Computed values

With r²SCAN+rVV10, we obtain for cerium mononitride (CeN) [Fm-3m, no. 225] a mass density of 7.91 g/cm³, a crystal binding energy relative to isolated atoms of 6.32 eV atom⁻¹ and a density of states at the Fermi energy of 0.899 per eV per atom. In the lab, it shows a density of 7.89 g/cm³ and a cohesive energy of 293 kcal/mol (six-coordinate structure).
With DFT-r2SCAN, we obtain for BaLa2PdO5 [P4/mbm, no. 127] an E_f of -2.9 eV atom⁻¹.
Calculations on a (0001)-oriented surface of LiTh4Sb2Te3 [P6_3/mmc, no. 194] (alternative slab cut) with r²SCAN+rVV10 yield a γ_surf of 0.5 J/m².
With DD-r²SCANH with spin-orbit coupling, we obtain for PdSnF8 [C2/m, no. 12] an excess of the smallest direct bandgap over the fundamental bandgap at the DD-r2SCANH level of 0.14 eV.